Computed values

| Crystal | Space group | Case | Theory | Remark | Energy of substitution [eV] |
|---|---|---|---|---|---|
| CuPdYLa | F-43m, #216 | substitutional lithium on the copper site (Li_{Cu}), 1-in-8 replacement | optPBE-vdW | doubtful: it includes the strain energy of another functional's geometry | 0.49 |
| hexagonal WSi2 | P6222, #180 | substitutional carbon on the silicon site (C_{Si}), 1-in-18 replacement | r2SCAN-L | doubtful: it includes the strain energy of another functional's geometry | 3.36 |
| ZrSeTe | Cm, #8 | substitutional arsenic on the tellurium site (As_{Te}) (site 1 of 4), 1-in-12 replacement | r2SCAN+D3(BJ) | - | 1.06 |
| Pb3Sn2S3Te2 | Cm | Se substituting for S (next to 5 Pb and 1 Sn), 1 in 9 | optPBE-vdW | doubtful: it includes the strain energy of another functional's geometry | 0.15 |
| CuPN2 | I-42d | In substituting for Cu, 1 in 8 | LDA | doubtful: it includes the strain energy of another functional's geometry | 4.05 |
| In3Se4 | R-3m | Er substituting for In (6-fold site), 1 in 12 | SevenNet-l3i5 (machine-learned potential) | doubtful: it includes the strain energy of another functional's geometry | -3.18 |
| Pd5PtGeSi2 | Amm2, #38 | substitutional cadmium on the palladium site (Cd_{Pd}) (site 3 of 3), 1-in-20 replacement | r²SCAN | - | 1.10 |
| InAgSbS4 | Imma, #74 | substitutional phosphorus on the sulfur site (P_{S}) (next to 1 Ag, 1 In and 2 Sb), 1-in-16 replacement | LDA | - | 1.18 |
| Mg8SiGe3 | Pm-3m, #221 | substitutional antimony on the germanium site (Sb_{Ge}), 1-in-6 replacement | HSE06 | - | 0.08 |
| Ti2NbSr3O9 | P-3m1, #164 | substitutional chlorine on the oxygen site (Cl_{O}) (next to 2 Ti), 1-in-27 replacement | r²SCAN | - | 3.77 |
| InYO3 | Pnma, #62 | substitutional gallium on the indium site (Ga_{In}), 1-in-8 replacement | HSE06 | - | -0.78 |
| InAgPdHf | F-43m, #216 | substitutional zinc on the indium site (Zn_{In}), 1-in-8 replacement | MS0 | doubtful: it includes the strain energy of another functional's geometry | 0.34 |
| rock salt YP | - | substitutional sulfur on the phosphorus site (S_{P}), 1-in-16 replacement | LAK | doubtful: it includes the strain energy of another functional's geometry | -1.66 |
| cubic double perovskite TaAlSr2O6 | - | substitutional gallium on the tantalum site (Ga_{Ta}), 1-in-4 replacement | MACE-MPA-0 (machine-learned potential) | - | 7.63 |
| BiSb3Se6 | P21/m, #11 | substitutional bromine on the selenium site (Br_{Se}) (site 4 of 6), 1-in-24 replacement | r2SCAN+D4 | doubtful: it includes the strain energy of another functional's geometry | 0.00 |
| chalcopyrite AlAgTe2 | - | substitutional chlorine on the tellurium site (Cl_{Te}), 1-in-16 replacement | PBEsol | - | 0.58 |
| Ca2TiPt3Si4 | C222 | Pd substituting for Pt (4-fold site), 1 in 9 | PET-OMat-S (machine-learned potential) | - | 0.65 |
| sillimanite (Al2SiO5) | - | substitutional manganese on the aluminum site (Mn_{Al}) (6-fold site), 1-in-8 replacement | HSE06 | - | 3.34 |
| Zr2TiMoC4 | P-1 | Si substituting for C (next to 2 Mo, 1 Ti and 3 Zr), 1 in 16 | MACE-MPA-0 (machine-learned potential) | - | 1.67 |
| AuPt8 | I4/mmm, #139 | substitutional gallium on the platinum site (Ga_{Pt}) (next to 1 Au and 11 Pt), 1-in-24 replacement | r²SCAN | - | -1.76 |
| NiVNb | Amm2, #38 | substitutional tantalum on the vanadium site (Ta_{V}) (site 1 of 3), 1-in-12 replacement | HSE06 | - | 0.70 |
| Pt3Co | Pm-3m, #221 | substitutional tantalum on the cobalt site (Ta_{Co}), 1-in-8 replacement | AM05 | doubtful: it includes the strain energy of another functional's geometry | -2.61 |
| LaCaNaF6 | P3, #143 | substitutional hafnium on the lanthanum site (Hf_{La}), 1-in-6 replacement | SevenNet-0 (machine-learned potential) | - | 1.94 |
| Sn3Ge5 | Fmm2, #42 | substitutional antimony on the germanium site (Sb_{Ge}) (site 2 of 3), 1-in-20 replacement | PBEsol | - | 0.31 |
| CdMgSTe | I212121, #24 | substitutional phosphorus on the sulfur site (P_{S}), 1-in-8 replacement | r²SCAN | - | 2.84 |
| HgKRbTe | F-43m, #216 | substitutional strontium on the potassium site (Sr_{K}), 1-in-8 replacement | HSE06 | doubtful: it includes the strain energy of another functional's geometry | 0.10 |
| TiB2 | P-3m1 | Mn substituting for Ti, 1 in 18 | SevenNet-0 (machine-learned potential) | - | 2.23 |
| D03 GaFe3 | Fm-3m, #225 | substitutional nickel on the iron site (Ni_{Fe}) (next to 8 Fe), 1-in-24 replacement | PET-OMat-S (machine-learned potential) | - | 0.20 |
| W5Nb2Ta | I4/mmm, #139 | substitutional scandium on the tantalum site (Sc_{Ta}), 1-in-4 replacement | r2SCAN+SOC | - | 1.54 |
| SrCa2ZnN | Pmmm | Ba substituting for Sr, 1 in 6 | r2SCAN+D3(BJ) | - | 0.40 |
| NiTa3 | Pm-3n, #223 | substitutional iron on the nickel site (Fe_{Ni}), 1-in-8 replacement | HSE06 | - | 1.22 |
| MoZrHfN3 | P-6m2, #187 | substitutional niobium on the zirconium site (Nb_{Zr}) (site 1 of 2), 1-in-8 replacement | r²SCAN | - | 0.91 |